First-principles data

Gd2Zr2O7 (P21/c) / r2SCAN shifted to the HSE06 gap / absorption threshold for vertical transitions at α = 1 μm⁻¹ 5.56 eV / calculated absorption edge offset above Eg 0.08 eV / absorption threshold for vertical transitions at α = 10 μm⁻¹ 5.95 eV / 589 nm absorption coefficient due to k-conserving transitions 0.00 per μm / ideal solar cell efficiency for a 0.5 μm thick absorber with direct absorption only 0.0 %
C16H16F3NO4 (P-1) / r2SCAN+rVV10 shifted to the HSE06 gap / absorption threshold for vertical transitions at α = 1 μm⁻¹ 3.62 eV / calculated absorption edge offset above Eg 0.02 eV / absorption threshold for vertical transitions at α = 10 μm⁻¹ 4.50 eV / 589 nm absorption coefficient due to k-conserving transitions 0.00 per μm / ideal solar cell efficiency for a 0.5 μm thick absorber with direct absorption only 0.7 %
Na3TbEr2S6 (C2/m) / r2SCAN shifted to the HSE06 gap (remark: 4f levels left out) / absorption threshold for vertical transitions at α = 1 μm⁻¹ 4.07 eV / calculated absorption edge offset above Eg 0.84 eV / absorption threshold for vertical transitions at α = 10 μm⁻¹ 4.13 eV / 589 nm absorption coefficient due to k-conserving transitions 0.00 per μm / ideal solar cell efficiency for a 0.5 μm thick absorber with direct absorption only 0.0 %
C₂₂H₁₈CuLu₂N₂O₁₈ (P1̄) / r2SCAN+rVV10 shifted to the HSE06 gap / absorption threshold for vertical transitions at α = 1 μm⁻¹ 4.68 eV / calculated absorption edge offset above Eg 0.56 eV / absorption threshold for vertical transitions at α = 10 μm⁻¹ 5.44 eV / 589 nm absorption coefficient due to k-conserving transitions 0.00 per μm / ideal solar cell efficiency for a 0.5 μm thick absorber with direct absorption only 0.0 %
thallium mercury fluoride (Tl₂Hg₃F₈) (C2/m) / r2SCAN shifted to the HSE06 gap / absorption threshold for vertical transitions at α = 1 μm⁻¹ 3.20 eV / calculated absorption edge offset above Eg 0.29 eV / absorption threshold for vertical transitions at α = 10 μm⁻¹ 3.72 eV / 589 nm absorption coefficient due to k-conserving transitions 0.00 per μm / ideal solar cell efficiency for a 0.5 μm thick absorber with direct absorption only 2.8 %
PbAl2I2Br6 (C2/m) / r2SCAN+rVV10 shifted to the HSE06 gap / absorption threshold for vertical transitions at α = 1 μm⁻¹ 4.10 eV / calculated absorption edge offset above Eg 0.13 eV / absorption threshold for vertical transitions at α = 10 μm⁻¹ 4.60 eV / 589 nm absorption coefficient due to k-conserving transitions 0.00 per μm / ideal solar cell efficiency for a 0.5 μm thick absorber with direct absorption only 0.0 %
C₁₅H₁₀F₂N₂O₅ (Pc) / r2SCAN+rVV10 shifted to the HSE06 gap / absorption threshold for vertical transitions at α = 1 μm⁻¹ 3.10 eV / calculated absorption edge offset above Eg 0.11 eV / absorption threshold for vertical transitions at α = 10 μm⁻¹ 3.86 eV / 589 nm absorption coefficient due to k-conserving transitions 0.00 per μm / ideal solar cell efficiency for a 0.5 μm thick absorber with direct absorption only 2.4 %
AlSnSbO6 (P-31c) / r2SCAN shifted to the HSE06 gap / absorption threshold for vertical transitions at α = 1 μm⁻¹ 3.68 eV / calculated absorption edge offset above Eg 0.12 eV / absorption threshold for vertical transitions at α = 10 μm⁻¹ 5.77 eV / 589 nm absorption coefficient due to k-conserving transitions 0.00 per μm / ideal solar cell efficiency for a 0.5 μm thick absorber with direct absorption only 0.6 %
LiVHP2O7 (P-1) / r2SCAN+U shifted to the HSE06 gap / absorption threshold for vertical transitions at α = 1 μm⁻¹ 4.87 eV / calculated absorption edge offset above Eg 0.88 eV / absorption threshold for vertical transitions at α = 10 μm⁻¹ 8.11 eV / 589 nm absorption coefficient due to k-conserving transitions 0.00 per μm / ideal solar cell efficiency for a 0.5 μm thick absorber with direct absorption only 0.0 %
nickel zirconium bromide (NiZrBr₆) (P3̄1m) / r2SCAN+U+rVV10 shifted to the HSE06 gap / absorption threshold for vertical transitions at α = 1 μm⁻¹ 3.65 eV / calculated absorption edge offset above Eg 0.24 eV / absorption threshold for vertical transitions at α = 10 μm⁻¹ 4.11 eV / 589 nm absorption coefficient due to k-conserving transitions 0.00 per μm / ideal solar cell efficiency for a 0.5 μm thick absorber with direct absorption only 0.7 %
cesium strontium nickel fluoride (Cs₃SrNi₂F₉) (P3̄m1) / r2SCAN+U shifted to the HSE06 gap / absorption threshold for vertical transitions at α = 1 μm⁻¹ 6.72 eV / calculated absorption edge offset above Eg 0.32 eV / absorption threshold for vertical transitions at α = 10 μm⁻¹ 6.77 eV / 589 nm absorption coefficient due to k-conserving transitions 0.00 per μm / ideal solar cell efficiency for a 0.5 μm thick absorber with direct absorption only 0.0 %
RaHf(PO₄)₂ (C2/m) / r2SCAN shifted to the HSE06 gap / absorption threshold for vertical transitions at α = 1 μm⁻¹ 6.88 eV / calculated absorption edge offset above Eg 0.15 eV / absorption threshold for vertical transitions at α = 10 μm⁻¹ 7.35 eV / 589 nm absorption coefficient due to k-conserving transitions 0.00 per μm / ideal solar cell efficiency for a 0.5 μm thick absorber with direct absorption only 0.0 %
vanadyl hydroxide (C2/c) / r2SCAN+U+rVV10 shifted to the HSE06 gap / absorption threshold for vertical transitions at α = 1 μm⁻¹ 3.70 eV / calculated absorption edge offset above Eg 0.63 eV / absorption threshold for vertical transitions at α = 10 μm⁻¹ 5.63 eV / 589 nm absorption coefficient due to k-conserving transitions 0.00 per μm / ideal solar cell efficiency for a 0.5 μm thick absorber with direct absorption only 0.7 %
rubidium copper sulfide (RbCuS) (Pnma) / r2SCAN+rVV10 shifted to the HSE06 gap / absorption threshold for vertical transitions at α = 1 μm⁻¹ 2.95 eV / calculated absorption edge offset above Eg 0.00 eV / absorption threshold for vertical transitions at α = 10 μm⁻¹ 3.17 eV / 589 nm absorption coefficient due to k-conserving transitions 0.00 per μm / ideal solar cell efficiency for a 0.5 μm thick absorber with direct absorption only 5.2 %
Li2LaTcN4 (Pmn21) / r2SCAN shifted to the HSE06 gap / absorption threshold for vertical transitions at α = 1 μm⁻¹ 2.95 eV / calculated absorption edge offset above Eg 0.10 eV / absorption threshold for vertical transitions at α = 10 μm⁻¹ 3.07 eV / 589 nm absorption coefficient due to k-conserving transitions 0.00 per μm / ideal solar cell efficiency for a 0.5 μm thick absorber with direct absorption only 5.1 %
Na₂TiSi₄O₁₁·2H₂O (P42₁2) / r2SCAN shifted to the HSE06 gap / absorption threshold for vertical transitions at α = 1 μm⁻¹ 6.26 eV / calculated absorption edge offset above Eg 0.02 eV / absorption threshold for vertical transitions at α = 10 μm⁻¹ 6.32 eV / 589 nm absorption coefficient due to k-conserving transitions 0.00 per μm / ideal solar cell efficiency for a 0.5 μm thick absorber with direct absorption only 0.0 %
Ba4Ti11O26 (P1) / r2SCAN shifted to the HSE06 gap / absorption threshold for vertical transitions at α = 1 μm⁻¹ 4.45 eV / calculated absorption edge offset above Eg 0.25 eV / absorption threshold for vertical transitions at α = 10 μm⁻¹ 4.75 eV / 589 nm absorption coefficient due to k-conserving transitions 0.00 per μm / ideal solar cell efficiency for a 0.5 μm thick absorber with direct absorption only 0.0 %
TlFeI3 (Pnma) / r2SCAN+U+rVV10 shifted to the HSE06 gap / absorption threshold for vertical transitions at α = 1 μm⁻¹ 3.28 eV / calculated absorption edge offset above Eg 0.48 eV / absorption threshold for vertical transitions at α = 10 μm⁻¹ 3.63 eV / 589 nm absorption coefficient due to k-conserving transitions 0.00 per μm / ideal solar cell efficiency for a 0.5 μm thick absorber with direct absorption only 2.1 %
C₉H₁₄Cl₃HgN (Ama2) / r2SCAN+rVV10 shifted to the HSE06 gap / absorption threshold for vertical transitions at α = 1 μm⁻¹ 4.46 eV / calculated absorption edge offset above Eg 0.07 eV / absorption threshold for vertical transitions at α = 10 μm⁻¹ 4.88 eV / 589 nm absorption coefficient due to k-conserving transitions 0.00 per μm / ideal solar cell efficiency for a 0.5 μm thick absorber with direct absorption only 0.0 %
cesium zinc cobalt fluoride (Cs₃Zn₂CoF₉) (R3̄m) / r2SCAN+U shifted to the HSE06 gap / absorption threshold for vertical transitions at α = 1 μm⁻¹ 6.36 eV / calculated absorption edge offset above Eg 1.68 eV / absorption threshold for vertical transitions at α = 10 μm⁻¹ 7.93 eV / 589 nm absorption coefficient due to k-conserving transitions 0.00 per μm / ideal solar cell efficiency for a 0.5 μm thick absorber with direct absorption only 0.0 %
Na2ZnS2 (P21/c) / r2SCAN shifted to the HSE06 gap / absorption threshold for vertical transitions at α = 1 μm⁻¹ 3.52 eV / calculated absorption edge offset above Eg 0.05 eV / absorption threshold for vertical transitions at α = 10 μm⁻¹ 4.33 eV / 589 nm absorption coefficient due to k-conserving transitions 0.00 per μm / ideal solar cell efficiency for a 0.5 μm thick absorber with direct absorption only 1.2 %
Li5Fe3O2F10 (P1) / r2SCAN+U shifted to the HSE06 gap / absorption threshold for vertical transitions at α = 1 μm⁻¹ 3.20 eV / calculated absorption edge offset above Eg 0.32 eV / absorption threshold for vertical transitions at α = 10 μm⁻¹ 3.84 eV / 589 nm absorption coefficient due to k-conserving transitions 0.00 per μm / ideal solar cell efficiency for a 0.5 μm thick absorber with direct absorption only 1.9 %
K₄Ti₂(O₂)₂F₈·H₂O (C2/c) / r2SCAN shifted to the HSE06 gap / absorption threshold for vertical transitions at α = 1 μm⁻¹ 4.68 eV / calculated absorption edge offset above Eg 0.00 eV / absorption threshold for vertical transitions at α = 10 μm⁻¹ 4.70 eV / 589 nm absorption coefficient due to k-conserving transitions 0.00 per μm / ideal solar cell efficiency for a 0.5 μm thick absorber with direct absorption only 0.0 %
C₁₀H₁₀Br₄I₂N₂O₂U (P1̄) / r2SCAN shifted to the HSE06 gap + SOC / absorption threshold for vertical transitions at α = 1 μm⁻¹ 3.27 eV / calculated absorption edge offset above Eg 0.08 eV / absorption threshold for vertical transitions at α = 10 μm⁻¹ 4.31 eV / 589 nm absorption coefficient due to k-conserving transitions 0.00 per μm / ideal solar cell efficiency for a 0.5 μm thick absorber with direct absorption only 2.4 %
sodium titanium oxide (Na₂TiO₃) (C2/c) / r2SCAN shifted to the HSE06 gap / absorption threshold for vertical transitions at α = 1 μm⁻¹ 5.52 eV / calculated absorption edge offset above Eg 0.13 eV / absorption threshold for vertical transitions at α = 10 μm⁻¹ 5.67 eV / 589 nm absorption coefficient due to k-conserving transitions 0.00 per μm / ideal solar cell efficiency for a 0.5 μm thick absorber with direct absorption only 0.0 %
gadolinium dysprosium bromide (GdDyBr₆) (C2) / r2SCAN+rVV10 shifted to the HSE06 gap (remark: 4f levels left out) / absorption threshold for vertical transitions at α = 1 μm⁻¹ 4.88 eV / calculated absorption edge offset above Eg 0.23 eV / absorption threshold for vertical transitions at α = 10 μm⁻¹ 5.77 eV / 589 nm absorption coefficient due to k-conserving transitions 0.00 per μm / ideal solar cell efficiency for a 0.5 μm thick absorber with direct absorption only 0.0 %
cesium gold iodide (Cs₃AuI₂) (Immm) / r2SCAN+rVV10 shifted to the HSE06 gap / absorption threshold for vertical transitions at α = 1 μm⁻¹ 3.95 eV / calculated absorption edge offset above Eg 0.14 eV / absorption threshold for vertical transitions at α = 10 μm⁻¹ 4.01 eV / 589 nm absorption coefficient due to k-conserving transitions 0.00 per μm / ideal solar cell efficiency for a 0.5 μm thick absorber with direct absorption only 0.0 %
sodium tin molybdenum fluoride (NaSn₂MoF₈) (P1̄) / r2SCAN+U shifted to the HSE06 gap / absorption threshold for vertical transitions at α = 1 μm⁻¹ 3.90 eV / calculated absorption edge offset above Eg 0.48 eV / absorption threshold for vertical transitions at α = 10 μm⁻¹ 4.87 eV / 589 nm absorption coefficient due to k-conserving transitions 0.00 per μm / ideal solar cell efficiency for a 0.5 μm thick absorber with direct absorption only 0.2 %
Pb2TiO4 (Pnma) / r2SCAN shifted to the HSE06 gap / absorption threshold for vertical transitions at α = 1 μm⁻¹ 3.98 eV / calculated absorption edge offset above Eg 0.47 eV / absorption threshold for vertical transitions at α = 10 μm⁻¹ 4.17 eV / 589 nm absorption coefficient due to k-conserving transitions 0.00 per μm / ideal solar cell efficiency for a 0.5 μm thick absorber with direct absorption only 0.0 %
C₂H₃N₃O₄SZn (P1̄) / r2SCAN+rVV10 shifted to the HSE06 gap / absorption threshold for vertical transitions at α = 1 μm⁻¹ 6.59 eV / calculated absorption edge offset above Eg 0.10 eV / absorption threshold for vertical transitions at α = 10 μm⁻¹ 6.83 eV / 589 nm absorption coefficient due to k-conserving transitions 0.00 per μm / ideal solar cell efficiency for a 0.5 μm thick absorber with direct absorption only 0.0 %
Sr2CrO3Br (P4/nmm) / r2SCAN+U+rVV10 shifted to the HSE06 gap / absorption threshold for vertical transitions at α = 1 μm⁻¹ 3.85 eV / calculated absorption edge offset above Eg 0.11 eV / absorption threshold for vertical transitions at α = 10 μm⁻¹ 5.47 eV / 589 nm absorption coefficient due to k-conserving transitions 0.00 per μm / ideal solar cell efficiency for a 0.5 μm thick absorber with direct absorption only 0.1 %
BaSiF6 (R-3m) / r2SCAN shifted to the HSE06 gap / absorption threshold for vertical transitions at α = 1 μm⁻¹ 10.91 eV / calculated absorption edge offset above Eg 0.74 eV / absorption threshold for vertical transitions at α = 10 μm⁻¹ 11.43 eV / 589 nm absorption coefficient due to k-conserving transitions 0.00 per μm / ideal solar cell efficiency for a 0.5 μm thick absorber with direct absorption only 0.0 %